Crystal	Symmetry	System	Theory	4-phonon to total scattering rate ratio τ_4ph⁻¹/τ_tot⁻¹ for heat-carrying modes (phonon BTE, r2SCAN+U, 300 K) [%]	Thermal-conductivity-weighted median phonon mean free path Λ_50 at 300 K (Boltzmann transport, r2SCAN with Hubbard U) [nm]
La₂CoGaO₆	R3̄, No. 148	temperature: 300	r2SCAN+U	15	5.1
RaNiO₃	P6₃/mmc, No. 194	temperature: 300	r2SCAN+U	13	39.2